Calculated properties

1. orthorhombic LiLaGe2 (space group Pnma), r2SCAN structure, axes b < a < c: hybrid DFT (HSE06) product of bulk resistivity and electron mean free path for current along a, with constant mean free path 55.3 ×10⁻¹⁶ Ω m², resistivity–mean free path product for transport along b, constant-λ approximation 32.0 ×10⁻¹⁶ Ω m², ρ₀λ product along c (constant mean free path approximation) 76.1 ×10⁻¹⁶ Ω m², product of bulk resistivity and electron mean free path ρ0λ (constant λ, conductivity averaged over directions) 48.0 ×10⁻¹⁶ Ω m²
2. ReSi (space group P213), r2SCAN structure: r2SCAN + SOC ρλ at constant λ 13.9 ×10⁻¹⁶ Ω m²
3. Ta5Ge3 (space group I4/mcm), r2SCAN structure: DFT-PBEsol product of bulk resistivity and electron mean free path for current along a, with constant mean free path 26.7 ×10⁻¹⁶ Ω m², ρ₀λ product along c (constant mean free path approximation) 22.3 ×10⁻¹⁶ Ω m², product of bulk resistivity and electron mean free path ρ0λ (constant λ, conductivity averaged over directions) 25.0 ×10⁻¹⁶ Ω m²
4. alpha-ThSi2-type LaSi2: RPBE (remark: not checked against measurements) product of bulk resistivity and electron mean free path for current along a, with constant mean free path 13.5 ×10⁻¹⁶ Ω m², ρ₀λ product along c (constant mean free path approximation) 13.5 ×10⁻¹⁶ Ω m², direction-averaged ρ₀λ product (constant mean free path approximation) 13.5 ×10⁻¹⁶ Ω m²
5. hexagonal Zr5Pb3Te (space group P6_3/mcm), r2SCAN structure: DFT-PBEsol product of bulk resistivity and electron mean free path for current along a, with constant mean free path 51.0 ×10⁻¹⁶ Ω m², ρ₀λ product along c (constant mean free path approximation) 27.6 ×10⁻¹⁶ Ω m², product of bulk resistivity and electron mean free path ρ0λ (constant λ, conductivity averaged over directions) 39.7 ×10⁻¹⁶ Ω m²
6. tetragonal YPd5Al2 (space group I4/mmm), r2SCAN structure: r2SCAN + SOC product of bulk resistivity and electron mean free path for current along a, with constant mean free path 17.3 ×10⁻¹⁶ Ω m², ρ₀λ product along c (constant mean free path approximation) 35.3 ×10⁻¹⁶ Ω m², product of bulk resistivity and electron mean free path ρ0λ (constant λ, conductivity averaged over directions) 20.9 ×10⁻¹⁶ Ω m²
7. hexagonal Rh6Sn5B2 (space group P-62m), r2SCAN structure: LAK product of bulk resistivity and electron mean free path for current along a, with constant mean free path 26.5 ×10⁻¹⁶ Ω m², ρ₀λ product along c (constant mean free path approximation) 20.1 ×10⁻¹⁶ Ω m², product of bulk resistivity and electron mean free path ρ0λ (constant λ, conductivity averaged over directions) 23.9 ×10⁻¹⁶ Ω m²
8. cubic AgAuCd2 (space group Fm-3m), r2SCAN structure: DFT-PBEsol (remark: the lattice has imaginary phonons at 295 K in one or more functionals) ρλ at constant λ 9.58 ×10⁻¹⁶ Ω m²
9. Zr3O (space group R32), r2SCAN structure: DFT-PBEsol product of bulk resistivity and electron mean free path for current along a, with constant mean free path 50.8 ×10⁻¹⁶ Ω m², ρ₀λ product along c (constant mean free path approximation) 24.3 ×10⁻¹⁶ Ω m², product of bulk resistivity and electron mean free path ρ0λ (constant λ, conductivity averaged over directions) 37.2 ×10⁻¹⁶ Ω m²
10. L12 LaTl3, r2SCAN structure: r2SCAN + SOC ρλ at constant λ 15.1 ×10⁻¹⁶ Ω m²
11. AuCd-type MoIr: RPBE (remark: not checked against measurements) product of bulk resistivity and electron mean free path for current along a, with constant mean free path 6.47 ×10⁻¹⁶ Ω m², resistivity–mean free path product for transport along b, constant-λ approximation 6.28 ×10⁻¹⁶ Ω m², ρ₀λ product along c (constant mean free path approximation) 8.55 ×10⁻¹⁶ Ω m², direction-averaged ρ₀λ product (constant mean free path approximation) 6.96 ×10⁻¹⁶ Ω m²
12. YPd2Al (space group P63/mmc), r2SCAN structure: DFT (r2SCAN) product of bulk resistivity and electron mean free path for current along a, with constant mean free path 10.5 ×10⁻¹⁶ Ω m², ρ₀λ product along c (constant mean free path approximation) 14.9 ×10⁻¹⁶ Ω m², product of bulk resistivity and electron mean free path ρ0λ (constant λ, conductivity averaged over directions) 11.6 ×10⁻¹⁶ Ω m²
13. A15 Ta3Sn, r2SCAN structure: r2SCAN + SOC ρλ at constant λ 11.0 ×10⁻¹⁶ Ω m²
14. HfIr3 (space group Pm-3m), r2SCAN structure: LAK ρλ at constant λ 8.87 ×10⁻¹⁶ Ω m²
15. δ-TaN (space group Fm-3m), r2SCAN structure: DFT (r2SCAN) (remark: the lattice has imaginary phonons at 295 K in one or more functionals) ρλ at constant λ 4.63 ×10⁻¹⁶ Ω m²
16. orthorhombic Lu2Ni3Si5 (space group Ibam), r2SCAN structure, axes c < a < b: hybrid DFT (HSE06) product of bulk resistivity and electron mean free path for current along a, with constant mean free path 32.8 ×10⁻¹⁶ Ω m², resistivity–mean free path product for transport along b, constant-λ approximation 22.0 ×10⁻¹⁶ Ω m², ρ₀λ product along c (constant mean free path approximation) 18.3 ×10⁻¹⁶ Ω m², product of bulk resistivity and electron mean free path ρ0λ (constant λ, conductivity averaged over directions) 23.0 ×10⁻¹⁶ Ω m²
17. tetragonal YNi4P2 (space group P4_2/mnm), r2SCAN structure: r2SCAN + SOC product of bulk resistivity and electron mean free path for current along a, with constant mean free path 20.3 ×10⁻¹⁶ Ω m², ρ₀λ product along c (constant mean free path approximation) 13.0 ×10⁻¹⁶ Ω m², product of bulk resistivity and electron mean free path ρ0λ (constant λ, conductivity averaged over directions) 17.1 ×10⁻¹⁶ Ω m²
18. Ni3Sn (space group P63/mmc): LAK (remark: not checked against measurements) product of bulk resistivity and electron mean free path for current along a, with constant mean free path 19.4 ×10⁻¹⁶ Ω m², ρ₀λ product along c (constant mean free path approximation) 7.62 ×10⁻¹⁶ Ω m², direction-averaged ρ₀λ product (constant mean free path approximation) 12.8 ×10⁻¹⁶ Ω m²
19. La7Pt3 (space group P63mc), r2SCAN structure: hybrid DFT (HSE06) product of bulk resistivity and electron mean free path for current along a, with constant mean free path 39.5 ×10⁻¹⁶ Ω m², ρ₀λ product along c (constant mean free path approximation) 27.5 ×10⁻¹⁶ Ω m², product of bulk resistivity and electron mean free path ρ0λ (constant λ, conductivity averaged over directions) 34.5 ×10⁻¹⁶ Ω m²
20. β-NbPd3, r2SCAN structure, axes c < a < b: DFT (r2SCAN) product of bulk resistivity and electron mean free path for current along a, with constant mean free path 9.73 ×10⁻¹⁶ Ω m², resistivity–mean free path product for transport along b, constant-λ approximation 58.1 ×10⁻¹⁶ Ω m², ρ₀λ product along c (constant mean free path approximation) 33.3 ×10⁻¹⁶ Ω m², product of bulk resistivity and electron mean free path ρ0λ (constant λ, conductivity averaged over directions) 20.0 ×10⁻¹⁶ Ω m²
21. orthorhombic Rh3Te2 (space group Cmcm), r2SCAN structure, axes a < c < b: DFT (r2SCAN) product of bulk resistivity and electron mean free path for current along a, with constant mean free path 10.2 ×10⁻¹⁶ Ω m², resistivity–mean free path product for transport along b, constant-λ approximation 23.2 ×10⁻¹⁶ Ω m², ρ₀λ product along c (constant mean free path approximation) 24.0 ×10⁻¹⁶ Ω m², product of bulk resistivity and electron mean free path ρ0λ (constant λ, conductivity averaged over directions) 16.4 ×10⁻¹⁶ Ω m²
22. La2C2Cl (space group C2/c), r2SCAN structure, axes b < c < a: r2SCAN + SOC product of bulk resistivity and electron mean free path ρ0λ (constant λ, conductivity averaged over directions) 38.8 ×10⁻¹⁶ Ω m²
23. CaIrSi3 (space group I4mm), r2SCAN structure: hybrid DFT (HSE06) product of bulk resistivity and electron mean free path for current along a, with constant mean free path 17.5 ×10⁻¹⁶ Ω m², ρ₀λ product along c (constant mean free path approximation) 13.7 ×10⁻¹⁶ Ω m², product of bulk resistivity and electron mean free path ρ0λ (constant λ, conductivity averaged over directions) 16.0 ×10⁻¹⁶ Ω m²
24. LaCuAl3 (space group I4mm), r2SCAN structure: LAK product of bulk resistivity and electron mean free path for current along a, with constant mean free path 18.9 ×10⁻¹⁶ Ω m², ρ₀λ product along c (constant mean free path approximation) 23.7 ×10⁻¹⁶ Ω m², product of bulk resistivity and electron mean free path ρ0λ (constant λ, conductivity averaged over directions) 20.2 ×10⁻¹⁶ Ω m²
25. trigonal Li7Pb2 (space group P-3m1), r2SCAN structure: DFT (r2SCAN) product of bulk resistivity and electron mean free path for current along a, with constant mean free path 20.2 ×10⁻¹⁶ Ω m², ρ₀λ product along c (constant mean free path approximation) 41.0 ×10⁻¹⁶ Ω m², product of bulk resistivity and electron mean free path ρ0λ (constant λ, conductivity averaged over directions) 24.3 ×10⁻¹⁶ Ω m²
26. LuCu5 (space group F-43m), r2SCAN structure: DFT (r2SCAN) ρλ at constant λ 13.3 ×10⁻¹⁶ Ω m²
27. B32 LiCd, r2SCAN structure: LAK ρλ at constant λ 10.0 ×10⁻¹⁶ Ω m²
28. cubic NbRh3 (space group Pm-3m): r2SCAN + SOC (remark: not checked against measurements) ρλ at constant λ 9.53 ×10⁻¹⁶ Ω m²
29. tetragonal Pt5CdP (space group P4/mmm), r2SCAN structure: r2SCAN + SOC product of bulk resistivity and electron mean free path for current along a, with constant mean free path 16.6 ×10⁻¹⁶ Ω m², ρ₀λ product along c (constant mean free path approximation) 19.0 ×10⁻¹⁶ Ω m², product of bulk resistivity and electron mean free path ρ0λ (constant λ, conductivity averaged over directions) 17.3 ×10⁻¹⁶ Ω m²
30. hexagonal BaZnSn (space group P6_3/mmc), r2SCAN structure: r2SCAN + SOC product of bulk resistivity and electron mean free path for current along a, with constant mean free path 77.3 ×10⁻¹⁶ Ω m², ρ₀λ product along c (constant mean free path approximation) 194 ×10⁻¹⁶ Ω m², product of bulk resistivity and electron mean free path ρ0λ (constant λ, conductivity averaged over directions) 96.7 ×10⁻¹⁶ Ω m²
31. orthorhombic Mo2BC (space group Cmcm), r2SCAN structure, axes c < a < b: DFT-PBEsol (remark: the lattice has imaginary phonons at 295 K in one or more functionals) product of bulk resistivity and electron mean free path for current along a, with constant mean free path 8.73 ×10⁻¹⁶ Ω m², resistivity–mean free path product for transport along b, constant-λ approximation 23.5 ×10⁻¹⁶ Ω m², ρ₀λ product along c (constant mean free path approximation) 9.06 ×10⁻¹⁶ Ω m², product of bulk resistivity and electron mean free path ρ0λ (constant λ, conductivity averaged over directions) 11.2 ×10⁻¹⁶ Ω m²
32. cubic Ni2VGa (space group Fm-3m), r2SCAN structure: DFT-PBEsol (remark: the lattice has imaginary phonons at 295 K in one or more functionals) ρλ at constant λ 11.0 ×10⁻¹⁶ Ω m²